Relaxed structures from a DFT study of these cases:
- MoCl5 adsorbed on a full inhibitor layer of ethanol (bound by EtOH → C2H5O* + H*; 5.1 per nm²) on bare C54-TiSi2(001)
- the reaction MoCl5 → MoCl4* + Cl* at a full inhibitor layer of ethanol (bound by EtOH → C2H5O* + H*; 5.1 per nm²) on bare C54-TiSi2(001)
- the reaction [C2H5O]* + MoCl5 → Cl* + [C2H5O]MoCl4 at a full inhibitor layer of ethanol (bound by EtOH → C2H5O* + H*; 5.1 per nm²) on bare C54-TiSi2(001)
- MoCl5 adsorbed on a full inhibitor layer of ethanol (bound by EtOH → C2H5O* + H*; 5.1 per nm²), less one molecule per cell, on bare C54-TiSi2(001)
- the reaction [C2H5O]* + MoCl5 → Cl* + [C2H5O]MoCl4* at a full inhibitor layer of ethanol (bound by EtOH → C2H5O* + H*; 5.1 per nm²), less one molecule per cell, on bare C54-TiSi2(001)
- the reaction MoCl5 → MoCl4* + Cl* at a full inhibitor layer of ethanol (bound by EtOH → C2H5O* + H*; 5.1 per nm²), less one molecule per cell, on bare C54-TiSi2(001)

They can include metastable forms and reference structures, such as a clean host or a free molecule. Learned potentials proposed many of the starting structures, and made any amorphous part.

A slab (C16Cl5H48MoO8Si64Ti32, net moment 1.9 μB), relaxed in r2SCAN+rVV10 with the first 48 atoms held:
174
Lattice="12.5473 0 0 -1.763 12.492 0 0 0 30" pbc="T T F"
Si 4.962 0.254 6
Ti 2.242 0.781 6
Si 12.07 1.307 6
Si 9.447 1.816 6
Ti 6.727 2.342 6
Si 4.008 2.869 6
Si 1.384 3.377 6
Ti 11.212 3.904 6
Si 8.493 4.43 6
Si 5.869 4.939 6
Ti 3.15 5.465 6
Si 0.43 5.992 6
Si 10.354 6.5 6
Ti 7.634 7.027 6
Si 4.915 7.553 6
Si 2.292 8.062 6
Ti -0.428 8.588 6
Si 9.4 9.115 6
Si 6.776 9.623 6
Ti 4.057 10.15 6
Si 1.338 10.676 6
Si -1.286 11.184 6
Ti 8.542 11.711 6
Si 5.822 12.238 6
Ti 0 0 8.127
Si 9.828 0.527 8.127
Si 7.204 1.035 8.127
Ti 4.485 1.562 8.127
Si 1.765 2.088 8.127
Si 11.689 2.596 8.127
Ti 8.97 3.123 8.127
Si 6.25 3.65 8.127
Si 3.627 4.158 8.127
Ti 0.907 4.684 8.127
Si 10.735 5.211 8.127
Si 8.112 5.719 8.127
Ti 5.392 6.246 8.127
Si 2.673 6.773 8.127
Si 0.049 7.281 8.127
Ti 9.877 7.808 8.127
Si 7.158 8.334 8.127
Si 4.534 8.842 8.127
Ti 1.815 9.369 8.127
Si -0.905 9.896 8.127
Si 9.019 10.404 8.127
Ti 6.299 10.931 8.127
Si 3.58 11.457 8.127
Si 0.956 11.965 8.127
Si 0.901 8.322 10.247
Si 3.604 0.51 10.309
Si 0.94 1.054 10.273
Ti 10.774 1.561 10.259
Si 8.07 2.066 10.28
Si 5.386 2.6 10.284
Ti 2.687 3.132 10.266
Si -0.039 3.665 10.268
Si 9.863 4.19 10.273
Ti 7.156 4.674 10.278
Si 4.439 5.203 10.281
Si 1.821 5.722 10.278
Ti 11.632 6.28 10.321
Si 8.936 6.755 10.264
Si 6.31 7.284 10.266
Si 10.794 8.87 10.285
Ti 8.102 9.364 10.261
Si 5.41 9.861 10.261
Si 2.731 10.4 10.273
Si 9.857 11.442 10.253
Si 7.222 11.981 10.256
Ti 4.539 12.49 10.263
Ti 3.611 7.769 10.364
Ti 0.025 10.97 10.358
Si 11.296 0.151 12.292
Si 2.962 1.722 12.322
Si 10.395 2.933 12.323
Si -0.394 4.9 12.315
Si 6.642 6.102 12.311
Si 8.614 7.948 12.313
Si 3.015 9.191 12.329
Si 0.397 9.443 12.302
Si 7.556 10.776 12.295
Si 4.963 11.055 12.288
Si 5.986 1.336 12.355
Si 7.517 3.337 12.374
Si 2.282 4.475 12.402
Si 11.164 7.607 12.546
Ti 8.619 0.771 12.626
Ti 4.9 3.853 12.626
Ti 9.329 5.432 12.623
Si 4.108 6.401 12.583
Ti 1.343 6.999 12.611
Ti 5.896 8.64 12.6
Ti 10.239 10.116 12.604
Si -0.492 12.308 12.588
Ti 0.438 2.406 12.663
Ti 2.366 11.686 12.654
H 3.806 2.371 13.438
H 5.315 0.699 13.575
H 9.733 2.274 13.551
H 1.831 3.638 13.645
H 8.077 3.899 13.672
H 4.022 6.712 14.045
H 11.367 7.297 13.997
H -0.446 11.986 14.047
O 8.342 0.477 14.358
O -0.03 2.308 14.38
O 5.139 3.977 14.383
O 9.492 5.645 14.375
O 1.472 6.862 14.386
O 5.658 8.727 14.383
O 10.117 10.057 14.38
O 2.063 11.557 14.417
H 3.842 8.457 15.259
H 0.105 9.882 15.258
H 7.65 7.315 15.412
C 4.772 9.017 15.437
H 4.519 10.084 15.39
H 2.211 5.336 15.518
H 6.65 11.27 15.463
C 11.849 2.513 15.603
H 11.325 3.475 15.553
H 10.14 7.081 15.645
H 4.315 12.254 15.551
C 6.466 12.345 15.613
H 11.072 1.748 15.705
C 9.485 6.2 15.665
C 1.722 6.312 15.653
H 1.694 9.261 15.721
C 9.765 9.992 15.736
C 1.56 11.414 15.717
H 4.443 1.772 15.754
H 3.13 2.957 15.836
C 5.112 3.82 15.782
H 8.713 9.682 15.804
H -0.26 5.52 15.915
C 0.957 10.039 15.925
H 9.419 12.104 15.889
H 0.808 12.199 15.879
H 6.128 3.589 16.118
H 7.45 5.689 16.107
C 8.084 6.577 16.09
C 6.868 0.099 16.224
C 4.14 2.73 16.183
H 4.825 4.785 16.221
H 2.434 6.961 16.179
H 10.371 9.212 16.214
H 9.006 0.258 16.267
H 6.741 1.163 16.425
H 9.908 5.465 16.353
C 0.439 6.171 16.441
C 9.986 11.329 16.406
H -1.505 11.6 16.378
H 2.375 11.591 16.428
Cl 8.676 3.086 16.544
H -0.035 7.145 16.577
H 1.001 3.27 16.693
H 0.789 1.513 16.799
C 0.263 2.469 16.768
C 5.35 8.656 16.786
H 5.551 7.586 16.85
H 6.283 9.193 16.97
H 0.613 9.935 16.957
H 8.111 6.998 17.098
H 5.024 12.05 17.17
H 4.126 2.631 17.27
H 0.638 5.742 17.425
H 9.659 11.3 17.447
H 4.642 8.923 17.573
H -0.288 2.594 17.701
Cl 9.582 0.922 18.839
Cl 10.333 4.737 18.873
Mo 8.81 3.055 18.989
Cl 6.584 3.505 19.012
Cl 8.913 3.012 21.304

A slab (C16Cl5H48MoO8Si64Ti32, net moment 1.9 μB), relaxed in r2SCAN+rVV10 with the first 48 atoms held:
174
Lattice="12.5473 0 0 -1.763 12.492 0 0 0 30" pbc="T T F"
Si 4.962 0.254 6
Ti 2.242 0.781 6
Si 12.07 1.307 6
Si 9.447 1.816 6
Ti 6.727 2.342 6
Si 4.008 2.869 6
Si 1.384 3.377 6
Ti 11.212 3.904 6
Si 8.493 4.43 6
Si 5.869 4.939 6
Ti 3.15 5.465 6
Si 0.43 5.992 6
Si 10.354 6.5 6
Ti 7.634 7.027 6
Si 4.915 7.553 6
Si 2.292 8.062 6
Ti -0.428 8.588 6
Si 9.4 9.115 6
Si 6.776 9.623 6
Ti 4.057 10.15 6
Si 1.338 10.676 6
Si -1.286 11.184 6
Ti 8.542 11.711 6
Si 5.822 12.238 6
Ti 0 0 8.127
Si 9.828 0.527 8.127
Si 7.204 1.035 8.127
Ti 4.485 1.562 8.127
Si 1.765 2.088 8.127
Si 11.689 2.596 8.127
Ti 8.97 3.123 8.127
Si 6.25 3.65 8.127
Si 3.627 4.158 8.127
Ti 0.907 4.684 8.127
Si 10.735 5.211 8.127
Si 8.112 5.719 8.127
Ti 5.392 6.246 8.127
Si 2.673 6.773 8.127
Si 0.049 7.281 8.127
Ti 9.877 7.808 8.127
Si 7.158 8.334 8.127
Si 4.534 8.842 8.127
Ti 1.815 9.369 8.127
Si -0.905 9.896 8.127
Si 9.019 10.404 8.127
Ti 6.299 10.931 8.127
Si 3.58 11.457 8.127
Si 0.956 11.965 8.127
Ti 10.77 1.56 10.249
Si 0.907 8.32 10.247
Si 3.603 0.521 10.318
Si 0.936 1.05 10.265
Si 8.068 2.063 10.272
Si 5.383 2.6 10.288
Ti 2.676 3.146 10.296
Si -0.054 3.661 10.258
Si 9.866 4.191 10.272
Ti 7.154 4.674 10.274
Si 4.431 5.212 10.277
Si 1.834 5.721 10.29
Ti 11.644 6.27 10.335
Si 8.94 6.744 10.256
Si 6.31 7.286 10.273
Si 10.8 8.863 10.283
Ti 8.106 9.36 10.269
Si 5.416 9.858 10.258
Si 2.733 10.396 10.278
Ti 0.03 10.966 10.346
Si 9.856 11.443 10.255
Si 7.22 11.981 10.252
Ti 4.539 12.486 10.265
Ti 3.614 7.77 10.355
Si 11.292 0.168 12.286
Si 2.953 1.727 12.333
Si 10.381 2.92 12.32
Si -0.338 4.865 12.318
Si 6.648 6.097 12.312
Si 8.629 7.927 12.304
Si 3.03 9.187 12.339
Si 0.397 9.447 12.298
Si 7.553 10.783 12.288
Si 4.956 11.039 12.288
Si 5.999 1.342 12.352
Si 7.545 3.342 12.368
Si 2.283 4.493 12.483
Si 11.176 7.611 12.546
Ti 8.618 0.773 12.626
Ti 0.398 2.347 12.616
Ti 4.935 3.863 12.618
Ti 9.34 5.418 12.63
Si 4.082 6.392 12.57
Ti 1.352 7.015 12.614
Ti 5.906 8.632 12.615
Ti 10.23 10.111 12.595
Ti 2.358 11.689 12.64
Si -0.483 12.299 12.564
H 3.813 2.333 13.453
H 5.322 0.722 13.571
H 9.738 2.237 13.552
H 8.104 3.95 13.653
H 2.18 3.948 13.891
H 4.016 6.723 14.034
H 11.359 7.333 14.002
H -0.483 11.945 14.014
O 8.322 0.456 14.352
O 0.099 2.344 14.37
O 5.182 3.971 14.372
O 9.606 5.608 14.372
O 1.37 6.816 14.399
O 5.88 8.615 14.399
O 10.071 10.057 14.367
O 2.036 11.606 14.4
H 0.555 5.2 15.336
H -0.06 10.106 15.268
H 3.392 8.367 15.432
H 6.571 11.237 15.441
C 1.271 6.007 15.548
H 7.921 7.294 15.504
H 4.26 12.249 15.512
C 11.965 2.503 15.594
H 11.456 3.475 15.58
C 6.411 12.314 15.599
H 11.176 1.747 15.651
H 2.252 5.54 15.719
C 9.698 6.107 15.68
H 10.394 6.957 15.659
C 5.517 8.448 15.745
H 4.027 10.002 15.679
C 9.679 10.008 15.714
C 1.474 11.57 15.685
H 4.464 1.831 15.81
C 5.203 3.853 15.774
H 1.485 9.421 15.776
H 8.632 9.678 15.755
H 9.28 12.11 15.796
H 0.764 12.404 15.77
H 3.199 3.064 15.92
C 0.79 10.243 15.94
H 5.59 7.381 15.991
C 4.116 8.961 15.993
H 6.224 3.599 16.081
C 6.81 0.093 16.19
C 4.212 2.805 16.234
H 4.962 4.836 16.199
H 7.666 5.684 16.225
C 8.339 6.542 16.178
H 10.286 9.249 16.225
H 8.948 0.204 16.27
H 10.117 5.326 16.318
H 6.697 1.161 16.377
H 6.246 8.98 16.37
C 9.847 11.366 16.357
H 2.271 11.744 16.417
H 10.896 11.664 16.358
Cl 8.752 3.017 16.536
H -0.093 7.325 16.572
H 0.911 1.455 16.739
C 0.359 2.396 16.771
H 1.078 3.218 16.777
C 0.837 6.789 16.769
H 0.431 10.195 16.971
H 1.597 7.51 17.069
H 3.874 8.895 17.057
H 4.948 12.057 17.142
H 8.425 6.969 17.18
H 4.236 2.724 17.323
H 9.483 11.358 17.385
H 0.666 6.102 17.6
H -0.212 2.434 17.699
Cl 10.541 4.578 18.835
Cl 9.386 0.854 18.915
Mo 8.855 3.061 18.983
Cl 6.693 3.756 18.962
Cl 8.928 3.092 21.3

A slab (C16H48O8Si64Ti32), relaxed in r2SCAN+rVV10 with the first 48 atoms held:
168
Lattice="12.5473 0 0 -1.763 12.492 0 0 0 25" pbc="T T F"
Si 4.962 0.254 6
Ti 2.242 0.781 6
Si 12.07 1.307 6
Si 9.447 1.816 6
Ti 6.727 2.342 6
Si 4.008 2.869 6
Si 1.384 3.377 6
Ti 11.212 3.904 6
Si 8.493 4.43 6
Si 5.869 4.939 6
Ti 3.15 5.465 6
Si 0.43 5.992 6
Si 10.354 6.5 6
Ti 7.634 7.027 6
Si 4.915 7.553 6
Si 2.292 8.062 6
Ti -0.428 8.588 6
Si 9.4 9.115 6
Si 6.776 9.623 6
Ti 4.057 10.15 6
Si 1.338 10.676 6
Si -1.286 11.184 6
Ti 8.542 11.711 6
Si 5.822 12.238 6
Ti 0 0 8.127
Si 9.828 0.527 8.127
Si 7.204 1.035 8.127
Ti 4.485 1.562 8.127
Si 1.765 2.088 8.127
Si 11.689 2.596 8.127
Ti 8.97 3.123 8.127
Si 6.25 3.65 8.127
Si 3.627 4.158 8.127
Ti 0.907 4.684 8.127
Si 10.735 5.211 8.127
Si 8.112 5.719 8.127
Ti 5.392 6.246 8.127
Si 2.673 6.773 8.127
Si 0.049 7.281 8.127
Ti 9.877 7.808 8.127
Si 7.158 8.334 8.127
Si 4.534 8.842 8.127
Ti 1.815 9.369 8.127
Si -0.905 9.896 8.127
Si 9.019 10.404 8.127
Ti 6.299 10.931 8.127
Si 3.58 11.457 8.127
Si 0.956 11.965 8.127
Si 5.433 2.582 10.232
Si -0.02 3.67 10.236
Si 4.499 5.203 10.238
Ti 6.273 0.001 10.335
Si 3.545 0.5 10.262
Si 0.928 1.034 10.301
Ti 10.774 1.581 10.332
Si 8.105 2.066 10.301
Ti 2.722 3.104 10.269
Si 9.842 4.222 10.335
Ti 7.172 4.684 10.28
Si 1.832 5.695 10.269
Ti -0.877 6.257 10.286
Si 8.942 6.764 10.302
Si 6.254 7.277 10.302
Ti 3.555 7.835 10.273
Si 0.853 8.366 10.26
Si 10.751 8.875 10.256
Ti 8.063 9.376 10.257
Si 5.374 9.864 10.272
Si 2.719 10.426 10.269
Ti 0.01 10.94 10.263
Si 9.848 11.451 10.272
Si 7.213 11.965 10.277
Si 3.86 6.379 12.213
Si 7.426 3.192 12.301
Si 11.262 7.661 12.334
Si 8.542 8.054 12.345
Si 0.533 9.627 12.303
Si 4.982 11.017 12.326
Si 11.101 0.181 12.368
Si 3.186 1.83 12.394
Ti 0.521 2.381 12.38
Si 10.537 3.1 12.385
Ti 4.868 3.865 12.385
Si 2.208 4.409 12.379
Si -0.262 4.926 12.413
Si 6.863 6.004 12.396
Ti 1.309 7.038 12.436
Si 3.072 9.116 12.447
Si 7.567 10.733 12.351
Si -0.193 12.271 12.406
Si 5.787 1.368 12.492
Ti 8.48 0.672 12.586
Ti 5.824 8.547 12.617
Ti 10.262 10.109 12.604
Ti 2.34 11.638 12.628
Ti 9.494 5.596 12.699
H 4.753 6.954 13.328
H 8.175 3.649 13.518
H 10.733 6.821 13.527
H 3.693 2.904 13.595
H 0.192 5.994 13.635
O 11.937 1.073 13.654
O 6.054 5.09 13.704
H 10.054 2.798 13.763
H -0.535 11.88 13.813
O 2.59 8.1 13.857
H 5.892 1.019 13.957
O 8.53 0.764 14.389
O 5.858 8.742 14.45
O 10.38 10.042 14.413
O 2.368 11.764 14.441
O 9.268 5.557 14.536
C 11.949 0.882 15.074
C 5.96 5.458 15.094
H 1.497 9.332 15.104
H 5.563 6.476 15.159
C 2.33 8.619 15.167
H 0.034 0.018 15.302
H 7.238 9.993 15.306
H 10.925 0.659 15.384
H 0.945 2.362 15.365
H 5.554 10.51 15.421
H 11.837 2.996 15.484
H 4.061 4.499 15.454
H 6.98 5.455 15.482
H 10.341 6.991 15.535
H 3.223 9.168 15.483
C 6.212 9.628 15.472
H 4.837 0.756 15.632
C 9.417 6.403 15.642
H 8.586 7.126 15.649
H -1.015 8.816 15.563
C 11.041 9.801 15.612
C 8.204 0.823 15.74
C -0.07 2.143 15.719
H 5.465 3.452 15.717
H -0.706 10.546 15.727
C 2.625 12.246 15.716
H 7.919 2.959 15.77
C 5.087 4.472 15.829
H 1.142 6.924 15.765
H 7.141 0.573 15.86
H 2.37 0.417 16.053
C 2.022 7.478 16.105
H 9.54 2.455 16.229
H 2.865 6.785 16.16
H 3.374 11.601 16.204
H 8.779 0.055 16.281
C 8.482 2.2 16.315
C 1.37 12.32 16.566
H 9.306 9.106 16.689
H -0.025 2.026 16.804
C 6.099 8.966 16.832
C 10.089 9.86 16.791
H 9.61 10.84 16.846
H 0.967 11.324 16.758
H 5.073 4.719 16.894
H 10.291 4.917 16.934
C 9.457 5.622 16.941
H 6.768 8.105 16.898
H 5.078 8.616 17.007
H 8.537 5.054 17.092
H 1.821 7.861 17.109
H 8.199 2.237 17.37
H 3.355 0.301 17.525
H 6.364 9.669 17.625
H 10.625 9.681 17.727
H 9.587 6.303 17.786

A slab (C16Cl5H48MoO8Si64Ti32, net moment 1.1 μB), relaxed in r2SCAN+rVV10 with the first 48 atoms held:
174
Lattice="12.5473 0 0 -1.763 12.492 0 0 0 30" pbc="T T F"
Si 4.962 0.254 6
Ti 2.242 0.781 6
Si 12.07 1.307 6
Si 9.447 1.816 6
Ti 6.727 2.342 6
Si 4.008 2.869 6
Si 1.384 3.377 6
Ti 11.212 3.904 6
Si 8.493 4.43 6
Si 5.869 4.939 6
Ti 3.15 5.465 6
Si 0.43 5.992 6
Si 10.354 6.5 6
Ti 7.634 7.027 6
Si 4.915 7.553 6
Si 2.292 8.062 6
Ti -0.428 8.588 6
Si 9.4 9.115 6
Si 6.776 9.623 6
Ti 4.057 10.15 6
Si 1.338 10.676 6
Si -1.286 11.184 6
Ti 8.542 11.711 6
Si 5.822 12.238 6
Ti 0 0 8.127
Si 9.828 0.527 8.127
Si 7.204 1.035 8.127
Ti 4.485 1.562 8.127
Si 1.765 2.088 8.127
Si 11.689 2.596 8.127
Ti 8.97 3.123 8.127
Si 6.25 3.65 8.127
Si 3.627 4.158 8.127
Ti 0.907 4.684 8.127
Si 10.735 5.211 8.127
Si 8.112 5.719 8.127
Ti 5.392 6.246 8.127
Si 2.673 6.773 8.127
Si 0.049 7.281 8.127
Ti 9.877 7.808 8.127
Si 7.158 8.334 8.127
Si 4.534 8.842 8.127
Ti 1.815 9.369 8.127
Si -0.905 9.896 8.127
Si 9.019 10.404 8.127
Ti 6.299 10.931 8.127
Si 3.58 11.457 8.127
Si 0.956 11.965 8.127
Ti 10.762 1.559 10.249
Si 10.782 8.853 10.24
Si 5.381 9.881 10.25
Ti 0.03 10.911 10.239
Si 7.23 11.995 10.248
Si 3.604 0.488 10.266
Si 0.907 1.025 10.313
Si 8.08 2.089 10.291
Si 5.361 2.612 10.312
Ti 2.676 3.137 10.296
Si -0.019 3.661 10.315
Si 9.853 4.199 10.285
Ti 7.17 4.67 10.275
Si 4.518 5.18 10.284
Si 1.824 5.731 10.301
Ti -0.864 6.248 10.309
Si 8.977 6.731 10.286
Si 6.241 7.275 10.295
Ti 3.566 7.864 10.258
Si 0.881 8.344 10.298
Ti 8.068 9.381 10.281
Si 2.715 10.451 10.284
Si 9.895 11.421 10.285
Ti 4.536 12.489 10.257
Si 3.951 6.457 12.209
Si 11.037 0.164 12.326
Si 5.935 1.308 12.341
Si 2.983 1.68 12.275
Si 10.414 2.983 12.284
Si 6.997 6.089 12.325
Si 8.607 8.005 12.304
Si 7.534 10.827 12.318
Si 4.914 11.026 12.296
Si -0.259 12.139 12.343
Si 7.476 3.29 12.368
Si 2.335 4.564 12.413
Si -0.416 4.837 12.437
Si 11.223 7.652 12.353
Si 3.079 9.188 12.434
Si 0.516 9.575 12.353
Ti 8.502 0.791 12.601
Ti 0.439 2.345 12.582
Ti 1.385 7.007 12.57
Ti 5.889 8.62 12.558
Ti 10.339 10.105 12.616
Ti 4.93 3.825 12.709
Ti 2.308 11.752 12.772
Ti 9.549 5.592 12.852
H 4.869 7.09 13.249
H 4.011 2.286 13.251
H 9.597 2.304 13.4
H 5.365 0.61 13.574
O 6.156 5.375 13.629
H 10.798 6.824 13.609
H -0.976 11.62 13.576
O 11.75 0.878 13.724
H 8.021 3.708 13.698
O 2.964 8.309 13.92
H 2.796 4.467 14.096
O 8.206 0.663 14.369
O 6.136 8.789 14.372
O 10.234 9.902 14.427
Mo 1.054 4.556 14.455
Cl 1.726 2.226 14.596
O 9.232 5.617 14.619
O 1.962 11.912 14.56
Cl 0.499 6.898 14.8
Cl 5.249 2.988 14.934
C 6.308 5.766 15.022
H 6.962 6.636 15.006
H 1.64 9.42 15.014
H 8.944 12.133 14.983
C 11.177 0.628 15.051
C 2.667 9.061 15.117
H 3.33 9.929 15.084
H 7.169 10.412 15.077
H 10.404 1.381 15.184
H 8.013 8.872 15.177
H 4.599 7.018 15.281
C 7.028 9.341 15.308
Cl 11.498 3.744 15.381
H 6.814 4.934 15.504
H 4.272 5.299 15.594
H -0.932 8.973 15.612
C 10.992 9.874 15.609
H -0.865 10.726 15.594
H 5.882 0.46 15.683
C 7.995 0.768 15.749
C 5.005 6.097 15.681
H 5.066 11.462 15.827
H 7.909 1.83 16.014
C 9.202 5.717 16.027
C 1.807 11.757 15.955
H 0.442 0.015 16.072
H 10.539 7.379 16.055
H 0.978 11.059 16.132
C 6.753 0.01 16.151
C 12.141 0.681 16.206
H 8.872 0.361 16.269
H 8.278 6.228 16.305
H 2.708 11.267 16.333
H -0.053 1.689 16.395
H 9.15 4.697 16.427
H 2.499 7.291 16.389
C 2.843 8.322 16.426
H 4.033 1.323 16.479
C 10.354 6.481 16.638
H 2.337 0.912 16.686
Cl 1.876 4.676 16.736
H 11.268 5.899 16.688
C 6.547 9.171 16.734
C 3.349 0.528 16.766
H 5.18 6.237 16.751
H 3.878 8.326 16.759
C 10.12 9.919 16.846
H 9.443 10.771 16.813
H 9.526 9.012 16.94
H 5.559 9.612 16.868
H 6.491 8.116 17.008
H 11.591 0.357 17.093
H 6.623 0.035 17.236
H 2.246 8.841 17.181
H 7.234 9.668 17.42
H 10.07 6.783 17.65
H 10.745 10.009 17.738
H 3.528 0.279 17.815

A slab (C16Cl5H48MoO8Si64Ti32, net moment 1.1 μB), relaxed in r2SCAN+rVV10 with the first 48 atoms held:
174
Lattice="12.5473 0 0 -1.763 12.492 0 0 0 30" pbc="T T F"
Si 4.962 0.254 6
Ti 2.242 0.781 6
Si 12.07 1.307 6
Si 9.447 1.816 6
Ti 6.727 2.342 6
Si 4.008 2.869 6
Si 1.384 3.377 6
Ti 11.212 3.904 6
Si 8.493 4.43 6
Si 5.869 4.939 6
Ti 3.15 5.465 6
Si 0.43 5.992 6
Si 10.354 6.5 6
Ti 7.634 7.027 6
Si 4.915 7.553 6
Si 2.292 8.062 6
Ti -0.428 8.588 6
Si 9.4 9.115 6
Si 6.776 9.623 6
Ti 4.057 10.15 6
Si 1.338 10.676 6
Si -1.286 11.184 6
Ti 8.542 11.711 6
Si 5.822 12.238 6
Ti 0 0 8.127
Si 9.828 0.527 8.127
Si 7.204 1.035 8.127
Ti 4.485 1.562 8.127
Si 1.765 2.088 8.127
Si 11.689 2.596 8.127
Ti 8.97 3.123 8.127
Si 6.25 3.65 8.127
Si 3.627 4.158 8.127
Ti 0.907 4.684 8.127
Si 10.735 5.211 8.127
Si 8.112 5.719 8.127
Ti 5.392 6.246 8.127
Si 2.673 6.773 8.127
Si 0.049 7.281 8.127
Ti 9.877 7.808 8.127
Si 7.158 8.334 8.127
Si 4.534 8.842 8.127
Ti 1.815 9.369 8.127
Si -0.905 9.896 8.127
Si 9.019 10.404 8.127
Ti 6.299 10.931 8.127
Si 3.58 11.457 8.127
Si 0.956 11.965 8.127
Ti 10.762 1.553 10.242
Si 10.782 8.854 10.243
Ti 0.035 10.92 10.244
Si 7.223 11.99 10.246
Ti 6.294 -0.001 10.258
Si 3.6 0.503 10.251
Si 0.9 1.032 10.318
Si 8.077 2.086 10.295
Si 5.361 2.62 10.312
Ti 2.675 3.148 10.293
Si -0.017 3.658 10.322
Si 9.857 4.189 10.275
Ti 7.175 4.676 10.281
Si 4.516 5.189 10.289
Si 1.82 5.738 10.309
Ti -0.868 6.241 10.31
Si 8.971 6.748 10.296
Si 6.247 7.28 10.292
Ti 3.573 7.859 10.264
Si 0.883 8.333 10.291
Ti 8.072 9.376 10.275
Si 5.384 9.874 10.253
Si 2.724 10.43 10.268
Si 9.897 11.417 10.282
Si 3.945 6.459 12.229
Si 11.037 0.157 12.298
Si 5.947 1.316 12.35
Si 2.974 1.679 12.256
Si 10.407 2.96 12.272
Si 6.987 6.104 12.335
Si 8.597 8.025 12.339
Si 0.503 9.566 12.322
Si 7.552 10.817 12.317
Si 4.941 11.035 12.286
Si 7.462 3.287 12.365
Si 2.323 4.566 12.424
Si -0.428 4.822 12.45
Si 11.191 7.628 12.355
Si 3.082 9.181 12.441
Si -0.228 12.163 12.358
Ti 8.511 0.783 12.598
Ti 0.443 2.346 12.596
Ti 1.366 7.012 12.597
Ti 5.881 8.623 12.569
Ti 10.316 10.076 12.607
Ti 4.922 3.84 12.72
Ti 2.354 11.739 12.666
Ti 9.536 5.533 12.757
H 4.044 2.248 13.206
H 4.836 7.103 13.287
H 9.623 2.291 13.413
H 5.401 0.631 13.598
H 10.747 6.741 13.568
O 11.766 0.844 13.69
H 7.986 3.667 13.706
O 6.177 5.403 13.659
H -0.777 11.742 13.681
O 2.86 8.316 13.93
H 2.765 4.479 14.108
O 8.215 0.763 14.389
O 5.994 8.904 14.38
O 10.168 10.057 14.406
O 1.997 11.852 14.428
Mo 1.042 4.563 14.475
O 9.243 5.479 14.542
Cl 1.736 2.236 14.627
Cl 0.397 6.882 14.812
H 8.862 12.134 14.89
C 11.256 0.521 15.027
Cl 5.02 3.089 14.975
H 7.108 6.59 15.046
H 1.448 9.353 15.012
H 7.101 10.495 15.038
C 6.381 5.778 15.055
C 2.499 9.063 15.121
H 3.094 9.973 15.092
H 10.632 1.363 15.31
H 4.761 7.146 15.345
H 8.973 8.797 15.447
C 6.238 9.887 15.352
H 5.385 10.58 15.373
Cl 11.584 3.681 15.514
H 6.829 4.901 15.513
C 8.124 1.51 15.585
H 7.14 1.986 15.614
H 8.868 2.317 15.553
C 9.665 9.625 15.637
H 4.333 5.457 15.697
C 5.12 6.205 15.746
H -1.242 12.068 15.736
C 9.533 6.008 15.822
C 1.73 12.041 15.793
H 2.844 0.42 15.903
H 10.614 6.137 15.895
H 9.071 6.999 15.884
C 12.306 0.273 16.079
H 9.074 10.435 16.082
H 5.32 0.6 16.188
H 11.356 8.398 16.17
H 1.173 11.168 16.162
H 0.221 1.197 16.413
H 2.411 7.297 16.403
C 2.728 8.336 16.423
C 10.763 9.207 16.592
H 3.629 11.361 16.593
C 2.997 12.251 16.597
Cl 1.948 4.754 16.711
H 3.772 8.37 16.719
H 7.269 8.546 16.701
C 6.484 9.304 16.73
H 9.299 0.153 16.806
C 8.324 0.645 16.812
H 5.35 6.356 16.805
H -1.124 10.046 16.814
H 9.389 4.126 16.872
H 10.039 12.316 16.94
H 5.788 12.372 16.879
C 9.052 5.155 16.981
H 7.97 5.169 17.1
H 5.589 8.84 17.139
H 2.146 8.848 17.196
H 6.798 10.096 17.414
H 10.325 8.86 17.531
H 2.739 12.482 17.632
H 8.264 1.268 17.707
H 9.496 5.55 17.898
